Simulation summary

With PBE0-D3(BJ)//ωB97X-D3(BJ), we obtain for the splitting of a free ZrCl3I molecule into neutral ZrCl3 and I fragments (remark: not checked against measurements) a dissociation energy at 0 K of 3.41 eV.

Calculations on the reaction of Mo(CH2CHCHCH2)3 gas with 12 H2O2 gas to form solid molybdenum, 12 CO2(g) and 21 H2(g) with ωB97M(2) with measured sublimation enthalpies (remark: the same calculation in ωB97M-V missed its lab check) yield a heat of reaction at 298 K (ΔH) of -35.67 eV.

Calculations on adsorbed Al(C5H7O2)Cl2 on the mixed Al–Ir-terminated (110) facet of IrAl (acac: acetylacetonate) with detailed balance with unit sticking on rev-vdW-DF2 (remark: this method missed its lab check on binding energies; some starts fell apart, so it may be short-lived) yield a log₁₀ of the desorption rate coefficient in s⁻¹ at 200 °C of 1.9, a log₁₀ of the desorption rate coefficient in s⁻¹ at 300 °C of 5.2 and a log₁₀ of the desorption rate coefficient in s⁻¹ at 400 °C of 7.5.

With r²SCAN-D4/SMD//B3LYP-D4, we obtain for the aqueous cleavage of the Ge-Ge bond of GeH2F-GeH3 (a cluster model of germanium) by HF (3 further explicit waters, etchant at 1 mol/L, associative path) (remark: this method missed its lab check; ωB97M-V's barriers for Ge and SiGe are far above those from measured etch rates) an overall free-energy barrier ΔG‡ (25 °C, largest climb from the reactants or any earlier minimum) of 129.3 kJ mol⁻¹ and a log10(k_Eyring/s⁻¹) per bond at 25 °C with 1 mol/L etchant of -9.9.